Calculated properties

Task: estimate the HSE06 hybrid DFT result for carbon at the aluminum position (CAl) in GaAl₃P₄ (P-43m) (chemically ordered alloy).
Answer: d_min(C–P), q = +1 1.98 Å, off-center distance of the C dopant, charge state +1 0.02 Å, d_min(C–P), q = 0 1.88 Å, off-center distance of the C dopant, charge state 0 0.48 Å, d_min(C–P), q = -1 1.83 Å and off-center distance of the C dopant, charge state -1 0.82 Å